Simulation summary

InSbO3 (space group R-3); rev-vdW-DF2; electron effective mass: 1.36 m_e
Sc4CS3(100) (space group No. 139), 5.0 Å thin film; r2SCAN; mean distance to the nearest neighbour: 2.358 Å; distance between the film's outermost nuclei: 3.366 Å; shortest distance between two atoms: 2.116 Å